intermetallic ScHf₄Zn₅ (P4/mmm) was studied in r²SCAN, where its permittivity at 633 nm (ε1) equals 4.6 and its permittivity at 633 nm (ε2) equals 26.
Within r²SCAN, intermetallic TiNbV (P4/nmm) is found to have a permittivity at 633 nm (ε1) of -5.9 and a permittivity at 633 nm (ε2) of 23.